Computed values

A Si(i)-Ge(Si) pair in diamond cubic silicon [Fd-3m] (charge +1, spin 1/2, about Cs symmetry, nucleus: Si with 4 Si at 2.35 to 2.37 Å, 4.48 Å from the atom with the most spin, mean of 2 alike) was studied in DD-PBE0 on HSE06 geometries (remark: this charge is never the stable one), where its net unpaired spin inside the atomic Voronoi polyhedron equals 0.024 electrons.

gaseous CH2ClCH2Cl (name: 1,2-dichloroethane) was studied in ωB97M-V//ωB97X-D3(BJ), where its chlorine 3p content of the orbital containing the added electron in the fragmented negative ion equals 68 %, its carbon 2p content of the orbital containing the added electron in the fragmented negative ion equals 29 % and its rms radius of the added electron's orbital after fragmentation of the anion equals 2.1 Å.

Within transition-state theory on optB88-vdW//r2SCAN+rVV10, tricarbonyl(trimethylenemethane)ruthenium adsorbed on a full inhibitor layer of trimethoxy(propyl)silane (bound by Si(nPr)(OMe)3 → SiC5H13O2* + CH2O* + ½ H2; 2.0 per nm²) on bare Mo(110) (1.54 nm² cell) (remark: not checked against measurements; with estimated vibrations) is found to have an Arrhenius activation energy Ea,des for desorption of the intact molecule, T = 250 °C of 0.73 eV, a base-10 logarithm of the rate constant for desorption of the intact molecule in s⁻¹ at 150 °C of 8.8, a base-10 logarithm of the rate constant for desorption of the intact molecule in s⁻¹ at 250 °C of 10.5 and a base-10 logarithm of the rate constant for desorption of the intact molecule in s⁻¹ at 350 °C of 11.6.

Within DD-RSH-CAM, vanadium at the Zr position in PZT 50/50 (Pb2ZrTiO6) [R3m] (remark: the carriers may be the host's own; a charge may not be stable; this method missed its lab check) is found to have a minimum stable charge q_min of -3 e.